Calculated properties

Ti(CH3)Cl3/AlCl3/H2 thermal ALD of Al3Ti (dosed in that order) on Al-terminated Al3Ti(110), doses: 10 Pa for 2 s then 100 Pa for 10 s then 100 Pa for 10 s, with 5 s purges / a mean-field microkinetic model on optB88-vdW//rev-vdW-DF2 (worse than guessing on published processes) (remark: this model missed its lab check; growth from the precursor alone may be false; the model has no sink for the precursor's carbon, so any that stays limits growth; saturation is unsure, as dense layers rebuild the surface; etching, with solid TiC favoured; that may be false, as this functional puts deposition too far uphill; the amount may depend on the film's assumed reach; etching may be this functional's error) / net Al growth per cycle (400 °C) -5.8 atoms/nm² / net Ti growth per cycle (400 °C) -1.9 atoms/nm²
RhSi in Pnma, free-standing 1.91 nm thick (001) film, 24 atomic layers, both faces Si-terminated and cut 0.93 Å above the next Rh layer / DFT-r2SCAN / relaxed interlayer spacing (layers 1 and 2 from the top) 0.797 Å / relaxed interlayer spacing (layers 2 and 3 from the top) 0.521 Å / relaxed interlayer spacing (layers 3 and 4 from the top) 0.967 Å
reaction Si3H8* → SiH3SiH2* + SiH3* on Si-terminated C54-TiSi2(111) precovered with 3.7 N(CH3)2 per nm², A = 1.36 nm² / RPBE//rev-vdW-DF2 (remark: an adsorbed state may be short-lived; it may split as it lands; the layer rearranges into a higher form than its reference, and a lower one may exist; a lower path, on which other bonds change too, may exist; the reactant is unbound in this method, so this means little) / activation barrier from the adsorbed reactant 2.24 eV
reaction NO* → N* + O* on Al/Cu-terminated θ-CuAl2(101) / RPBE//rev-vdW-DF2 (remark: not checked against measurements; the surface itself rearranges) / reaction energy (each species adsorbed separately) -2.84 eV
VC in Fm-3m, cubic, under uniaxial tension along [100], all other stress components relaxed / DFT-r2SCAN / true tensile stress (at 1% tensile strain) 5.74 GPa / true tensile stress (at 2.5% tensile strain) 13.2 GPa
bare β-Mo2N(001), ordered monolayer of the thiol C8H18S (R-SH → RS* + ½ H2, R = octyl), 3.69 molecules per nm², 2 per cell / optB88-vdW on rev-vdW-DF2 geometries (remark: not checked against measurements; r2SCAN+rVV10's magnetism here may be an artefact; noisy by about 0.05 eV) / work function of the uncoated surface 4.15 eV
a Si vacancy with added H near the interface of amorphous SiO2 on amorphous InGaZnO4, 1.8 Å into the amorphous SiO2 from interface 1 / HISS (remark: one site in one model; shallow levels aren't counted; the passivant doesn't stay bonded at the defect; the defect moves or rebonds away from this site; includes a wider rearrangement of the stack; its depth differs with its charge) / stable charge with the Fermi level at the VBM of amorphous InGaZnO4 3 e / stable charge with the Fermi level at the CBM of amorphous InGaZnO4 -3 e
heavily Cd-doped GaAlAs2 (P-4m2) with 3.12% substitution on the Al sublattice (3.4×10²⁰ cm⁻³), neutral dopants arranged periodically in an ordered alloy, fixed undoped r2SCAN cell, without spin-orbit interaction / DFT-r2SCAN (remark: not checked against measurements) / Fermi level below the valence band edge (undoped host with as many holes in jellium) 0.121 eV
hydroxylated (0001) surface of α-Al2O3 with a bridging OH density of 15.3 nm⁻², O atom (in CH3AlClO3; bonded to H and O; accepting an H bond from O, donating an H bond to Cl) of the adsorbed product of the step O-AlMeCl* + O3 → O-AlCl(CH2-OOOH)* (earlier: AlMe2Cl monomer binds at O-H and loses Me as CH4), surface concentration Γ = 0.73 nm⁻² / r2SCAN ΔSCF on r2SCAN+rVV10 geometries (remark: not checked against measurements; the product may have lower forms; less sure, as electrons probably drifted into a level that the hole pulls down) / core-level O 1s binding-energy shift (relative to O bonded to O in gaseous O3) -4.56 eV / final-state (screening) part of the O 1s shift (relative to O bonded to O in gaseous O3) -1.87 eV
HfZrO4 in P21, interstitial Cr, an ordered alloy / G0W0 from r2SCAN + r2SCAN relaxation energies (remark: a lower state may be missing; less sure for a partly filled d or f shell; the host's gap may be too narrow; not converged with the cell's size; not checked against measurements) / transition level above valence band (-1/-2) 4.83 eV
Mo(110)/w-Al0.67Sc0.33N(0001)/Mo(110) capacitor in short circuit, 8 cation planes thick, ordered alloy with zigzag chains of the rarer cation, bcc Mo strained to fit the film, single domain, with 1/3 F added for each outermost cation at its top interface, polarized toward the top interface / RPBE on r2SCAN+rVV10 geometries (remark: not checked against measurements) / shift of the top interface's electron barrier from the stoichiometric interface's -0.05 eV
elementary reaction Mo(C6H6)(CO)3(ads) → Mo(cyclo[CCHCHCHCHCH])(CO)3(ads) + H(ads) on Mo(110) bearing 9.1 pre-adsorbed CO per nm², A = 1.75 nm² / harmonic transition-state theory on rev-vdW-DF2 (remark: this method missed its lab check on clean surfaces' barriers; the barrier may be too high, as the path starts above the reactants' lowest state; any barrier to entering the layer is left out; may be too fast, as any rise to the separated fragments isn't counted) / log10 of the reaction probability per collision from the gas (300 °C, if the layer doesn't block it) 0.0
PtAl2 in Fm-3m, Mn on Pt's site / RPBE on r2SCAN geometries (remark: not checked against measurements) / solution energy (against bulk Mn and bulk Pt) 3.12 eV
wurtzite AlN in P63mc, Hf on Al's site next to Hf on Al's site, in its lowest form at each charge / DFT-HSE06 (remark: not checked against measurements) / relaxation volume (charge +1, Fermi level at the valence band top) 17.3 Å³ / relaxation volume (charge +1, Fermi level at the conduction band bottom) 24.3 Å³ / slope of the formation energy with tensile biaxial strain in the (001) plane (charge +1, Fermi level at the valence band top) -293 meV/% / slope of the formation energy with tensile strain under uniaxial stress along [100] (charge +1, Fermi level at the valence band top, minimum over orientations) -113 meV/% / slope of the formation energy with tensile strain under uniaxial stress along [100] (charge +1, Fermi level at the valence band top, maximum over orientations) -86 meV/%
CH2CH2I* → CH2CHI* + H* on Pt(111) / rev-vdW-DF2 (remark: this method missed its lab check) / activation barrier from the adsorbed reactant 0.96 eV
Ge vacancy near the relaxed Si0.25Ge0.75(001)/SiO2 interface, interface 2, 3.3 Å into the Si0.25Ge0.75, site coordinated by 3 Ge and 1 Si, Fermi level at the valence-band maximum of Si0.25Ge0.75, relative to Ge / DFT-r2SCAN (remark: one site in one model; not checked against measurements) / formation energy (charge +1) 3.55 eV / formation energy (charge -3) 4.39 eV